First-principles data

With PET-OMat-S (machine-learned potential), we obtain for tetragonal Rh3Ni3Ru2Al8 (P4/mmm) (ordered, space group P4/mmm, 83% unlike pairs) an energy relative to the P4/mmm order with 50% unlike pairs of 16.95 meV/atom.